Calculated properties

Q: What does ωB97M-V//ωB97X-D3(BJ) give for gaseous SiOFBr (name: bromofluorooxosilicon) (remark: not checked against measurements)?
A: The vertical EA is 0.47 eV, the electron affinity (adiabatic) is 1.73 eV and the vertical detachment energy of the anion is 2.99 eV.

Q: What does PBE0-D3(BJ)//ωB97X-D3(BJ) give for gaseous Ni(O2CH) (name: (formato)nickel) (remark: not checked against measurements; the double hybrid and the other functionals disagree)?
A: The vertical EA is 0.89 eV.

Q: What does ωB97M-V//ωB97X-D3(BJ) give for gaseous B2Cl4 (name: diboron tetrachloride) (remark: not checked against measurements)?
A: The vertical EA is 0.23 eV and the vertical detachment energy of the anion is 2.22 eV.

Q: What does PBE0-D3(BJ)//ωB97X-D3(BJ) give for gaseous Cu(OH)(Me-amd) (name: (N,N'-dimethylacetamidinato)(hydroxo)copper) (remark: not checked against measurements; the double hybrid and the other functionals disagree)?
A: The vertical EA is 0.78 eV and the adiabatic electron affinity (anion optimises to a rearranged structure) is 1.91 eV.

Q: What does B2GP-PLYP-D3(BJ)//ωB97X-D3(BJ) give for gaseous WSCl (name: chlorosulfidotungsten) (remark: not checked against measurements)?
A: The vertical EA is 1.98 eV.

Task: estimate the ωB97M-V//ωB97X-D3(BJ) result for gaseous VI3 (name: vanadium triiodide) (remark: not checked against measurements; probably a little low, as the bonds to iodine come out too short).
Answer: vertical EA 3.17 eV and vertical detachment energy of the anion 3.89 eV

Q: What does PBE0-D3(BJ)//ωB97X-D3(BJ) give for gaseous VO2(OH) (name: hydroxodioxovanadium) (remark: not checked against measurements)?
A: The vertical EA is 2.18 eV and the electron affinity (adiabatic) is 2.51 eV.

Task: estimate the B2GP-PLYP-D3(BJ)//ωB97X-D3(BJ) result for gaseous Nb(NMe2) (name: (dimethylamido)niobium) (remark: not checked against measurements; spin-contaminated).
Answer: vertical EA 0.43 eV, electron affinity (adiabatic) 0.47 eV and vertical detachment energy of the anion 0.48 eV

Q: What does ωB97M-V//ωB97X-D3(BJ) give for gaseous AsI3 (name: arsenic triiodide) (remark: not checked against measurements; probably a little low, as the bonds to iodine come out too short)?
A: The vertical EA is 1.26 eV and the vertical detachment energy of the anion is 3.43 eV.

Task: estimate the ωB97M-V//ωB97X-D3(BJ) result for gaseous CrOCl3 (name: trichlorooxochromium) (remark: not checked against measurements; unsure, as CCSD(T) disagrees).
Answer: vertical EA 4.12 eV and electron affinity (adiabatic) 4.62 eV

Q: What does CCSD(T)//ωB97X-D3(BJ) give for gaseous IrH (name: iridium monohydride) (remark: not checked against measurements; includes a large, rough spin-orbit shift)?
A: The vertical EA is 1.41 eV, the electron affinity (adiabatic) is 1.42 eV and the vertical detachment energy of the anion is 1.41 eV.

Task: estimate the PBE0-D3(BJ)//ωB97X-D3(BJ) result for gaseous OsI (name: osmium monoiodide) (remark: not checked against measurements; includes a large, rough spin-orbit shift; not a one-electron transition, so may not be a spectrum's first strong band; probably a little low, as the bonds to iodine come out too short).
Answer: vertical EA 1.70 eV and vertical detachment energy of the anion 2.00 eV

Task: estimate the B2GP-PLYP-D3(BJ)//ωB97X-D3(BJ) result for gaseous FeI2(CO)3 (name: tricarbonyldiiodoiron) (remark: not checked against measurements; a ground state's spin is unsure; probably a little low, as the bonds to iodine come out too short).
Answer: vertical EA 3.11 eV

Q: What does r²SCAN-D4//ωB97X-D3(BJ) give for gaseous SiFBr (name: bromofluorosilylene) (remark: not checked against measurements)?
A: The vertical EA is 0.86 eV, the electron affinity (adiabatic) is 1.10 eV and the vertical detachment energy of the anion is 1.30 eV.

Q: What does r²SCAN-D4//ωB97X-D3(BJ) give for gaseous SnI2 (name: tin diiodide) (remark: not checked against measurements; probably a little low, as the bonds to iodine come out too short)?
A: The vertical EA is 1.65 eV and the vertical detachment energy of the anion is 1.92 eV.

Task: estimate the r²SCAN-D4//ωB97X-D3(BJ) result for gaseous Ni(MeCp)H (name: hydrido(methylcyclopentadienyl)nickel) (remark: not checked against measurements; the double hybrid and the other functionals disagree).
Answer: vertical EA 0.96 eV and electron affinity (adiabatic) 1.02 eV

Task: estimate the B2GP-PLYP-D3(BJ)//ωB97X-D3(BJ) result for gaseous SnCl2I (name: dichloroiodotin) (remark: not checked against measurements; probably a little low, as the bonds to iodine come out too short).
Answer: vertical EA 3.27 eV and vertical detachment energy of the anion 4.33 eV

Task: estimate the PBE0-D3(BJ)//ωB97X-D3(BJ) result for gaseous TaI (name: tantalum monoiodide) (remark: not checked against measurements; includes a large, rough spin-orbit shift; a ground state's spin is unsure; not a one-electron transition, so may not be a spectrum's first strong band; probably a little low, as the bonds to iodine come out too short).
Answer: vertical EA 1.47 eV

Q: What does ωB97M-V//ωB97X-D3(BJ) give for gaseous AlF3 (name: aluminium trifluoride) (remark: not checked against measurements)?
A: The vertical EA is 0.13 eV, the electron affinity (adiabatic) is 0.83 eV and the vertical detachment energy of the anion is 1.98 eV.

Task: estimate the PBE0-D3(BJ)//ωB97X-D3(BJ) result for gaseous IrI(CO) (name: carbonyliodoiridium) (remark: not checked against measurements; a ground state's spin is unsure; probably a little low, as the bonds to iodine come out too short).
Answer: vertical EA 3.01 eV

Task: estimate the B2GP-PLYP-D3(BJ)//ωB97X-D3(BJ) result for gaseous Ir(CO) (name: carbonyliridium) (remark: not checked against measurements; includes a large, rough spin-orbit shift).
Answer: vertical EA 1.33 eV, electron affinity (adiabatic) 1.48 eV and vertical detachment energy of the anion 1.52 eV

Q: What does ωB97M-V//ωB97X-D3(BJ) give for gaseous GeMeI3 (name: triiodo(methyl)germane) (remark: not checked against measurements; probably a little low, as the bonds to iodine come out too short)?
A: The vertical EA is 0.87 eV and the vertical detachment energy of the anion is 2.82 eV.

Task: estimate the ωB97M-V//ωB97X-D3(BJ) result for gaseous WClBr4 (name: tetrabromochlorotungsten) (remark: not checked against measurements).
Answer: vertical EA 3.45 eV

Task: estimate the B2GP-PLYP-D3(BJ)//ωB97X-D3(BJ) result for gaseous HfI(NMe2)2 (name: bis(dimethylamido)iodohafnium) (remark: not checked against measurements; probably a little low, as the bonds to iodine come out too short).
Answer: vertical EA 0.46 eV and vertical detachment energy of the anion 0.67 eV

Task: estimate the r²SCAN-D4//ωB97X-D3(BJ) result for gaseous Ta(NEt)I3 (name: (ethylimido)triiodotantalum) (remark: not checked against measurements; probably a little low, as the bonds to iodine come out too short).
Answer: vertical EA 1.25 eV and vertical detachment energy of the anion 1.76 eV

Q: What does PBE0-D3(BJ)//ωB97X-D3(BJ) give for gaseous Fe(CO)2 (name: dicarbonyliron) (remark: not checked against measurements; the double hybrid and the other functionals disagree)?
A: The vertical EA is 0.89 eV.

Task: estimate the CCSD(T)//ωB97X-D3(BJ) result for gaseous CClI (name: chloroiodomethylene) (remark: not checked against measurements).
Answer: vertical EA 1.55 eV, electron affinity (adiabatic) 1.93 eV and vertical detachment energy of the anion 2.12 eV

Q: What does B2GP-PLYP-D3(BJ)//ωB97X-D3(BJ) give for gaseous Mo(iPr)Cl5 (name: pentachloro(isopropyl)molybdenum) (remark: not checked against measurements; spin-contaminated)?
A: The vertical EA is 3.36 eV.

Q: What does CCSD(T)//ωB97X-D3(BJ) give for gaseous Si(O)H2 (name: dihydridooxosilicon) (remark: not checked against measurements)?
A: The vertical EA is 0.28 eV, the electron affinity (adiabatic) is 0.77 eV and the vertical detachment energy of the anion is 1.48 eV.

Task: estimate the r²SCAN-D4//ωB97X-D3(BJ) result for gaseous Al(CF3)Cl2 (name: dichloro(trifluoromethyl)aluminium) (remark: not checked against measurements).
Answer: vertical EA 0.36 eV, electron affinity (adiabatic) 1.75 eV and vertical detachment energy of the anion 2.85 eV

Q: What does CCSD(T)//ωB97X-D3(BJ) give for gaseous Mo(dmae) (name: (2-dimethylaminoethoxo)molybdenum) (remark: not checked against measurements; spin-contaminated)?
A: The vertical EA is 0.28 eV.

Task: estimate the B2GP-PLYP-D3(BJ)//ωB97X-D3(BJ) result for gaseous IrOI (name: iodooxoiridium) (remark: not checked against measurements; a ground state's spin is unsure; spin-contaminated; probably a little low, as the bonds to iodine come out too short).
Answer: vertical EA 2.42 eV and vertical detachment energy of the anion 2.65 eV